First-principles data

Liᵢ (q = 0) in cubic PuO₂ (plutonium(IV) oxide) (Fm3̄m) (24 atoms per supercell) was studied in HSE06, where its net spin magnetisation per cell equals 33 μ_B and its largest local spin magnetic moment μ_spin equals 3.935 μ_B. Gd_Ba in tetragonal barium dioxide (I4/mmm) (1-in-8 replacement) was studied in r2SCAN (remark: doubtful: the cell isn't fully relaxed), where its net spin magnetisation per cell equals 8 μ_B and its largest local spin magnetic moment μ_spin equals 6.900 μ_B.